Simulation summary

With ωB97M-V//r2SCAN+rVV10, we obtain for SiMe3(OMe) adsorbed on a free monolayer of MoS2 (coverage 0.72 per nm², intact) (remark: not checked against measurements) an adsorption energy (negative if bound) of -0.53 eV.
Calculations on CoCp(CO)2 adsorbed on Si-terminated CoSi2(111) precovered with 16.1 Si per nm² (lateral cell area: 1.49 nm²) with optB88-vdW//rev-vdW-DF2 (remark: the same calculation in rev-vdW-DF2 missed its lab check on clean surfaces) yield an adsorption energy (negative if bound) of -0.96 eV and a change in adsorption energy from the clean surface (positive if weaker) of 0.36 eV.
With r2SCAN+rVV10, we obtain for MoF$_6$ on the bare ruthenium (0001) surface (adsorbed as the whole molecule, 0.99 per square nanometre) (remark: this method missed its lab check; at best metastable, as a reacted form is lower in r2SCAN+rVV10) an adsorption energy (negative if bound) of -2.33 eV.
With r2SCAN+rVV10, we obtain for tricarbonyl(2,3-dimethylbutadiene)ruthenium adsorbed on bare TiN(100) (adsorbed as the whole molecule, 0.86 per square nanometre) (remark: this method missed its lab check) an adsorption energy (negative if bound) of -1.79 eV.
Calculations on O$_2$/fluorinated rutile-SnO$_2$(110) (F_t 4.7 nm⁻², F_br 4.7 nm⁻²) (adsorbed as the whole molecule, 0.78 per square nanometre) with r2SCAN+rVV10 (remark: not checked against measurements; the gap nearly closes, so it's sensitive to the cell and method; depends on the slab's thickness) yield an adsorption energy (negative if bound) of -0.16 eV.
Calculations on Zr(NEtMe)4 adsorbed on Si(100)-(2×1), with one H on each dimer atom (coverage 0.42 per nm², intact) with HSE06-D3//r2SCAN+rVV10 (remark: not checked against measurements) yield an adsorption energy (negative if bound) of -0.86 eV.
Calculations on HfCp2Cl2 adsorbed on amorphous SiO2 with 4.1 OH per nm² (adsorbed as the whole molecule, 0.69 per square nanometre) with RPBE-D3//r2SCAN+rVV10 (remark: the same calculation in r2SCAN+rVV10 missed its lab check; one small patch, and a learned potential made the glass; the surface is metastable, as it has a lower form) yield an adsorption energy (negative if bound) of -1.20 eV.
With rev-vdW-DF2, we obtain for O$_2$/MoSi$_2$(10$\bar{1}$1) (hexagonal phase, Si termination) (remark: this method missed its lab check) an adsorption energy (negative if bound) of -2.85 eV and a formation energy (against H2O(g) and H2(g)) of 2.00 eV.